- Ca4Al6CrO16 (I-4): r2SCAN static dielectric constant 8
- Sc3In3TiS8 (R-3m): r2SCAN (remark: has imaginary modes; without LO-TO splitting) highest zone-center phonon 338 cm⁻¹